{"compound": "MgGe2I6", "space_group": "C2/m", "method": "PBEsol+SOC", "computed Eg [eV]": 2.04}
{"compound": "CsCl-type KH", "space_group": "Pm-3m", "system": "+2.4% biaxial strain in the (001) plane, other dimensions held", "method": "hybrid DFT (HSE06)", "computed Eg [eV]": 3.07}
{"compound": "W2Pt2TiHf", "space_group": "Imm2", "system": "keeping the HfTiNi2W2 lattice", "method": "DFT (r2SCAN)", "computed Eg [eV]": 0.00}
{"compound": "CuAuF4", "space_group": "C2/m", "method": "HSE03", "computed Eg [eV]": 2.25}
{"compound": "beta-Mo2HfO8", "system": "+2% (001) biaxial strain", "method": "B3PW91", "computed Eg [eV]": 4.61}
{"compound": "Ru2PbO6", "space_group": "P-31m", "method": "hybrid DFT (HSE06)", "computed Eg [eV]": 0.00}
{"compound": "AlAuTa", "space_group": "P63/mmc", "method": "HSE12", "computed Eg [eV]": 0.00}
{"compound": "CdSn2S2Se", "space_group": "P3m1", "method": "hybrid DFT (HSE06)", "computed Eg [eV]": 0.53}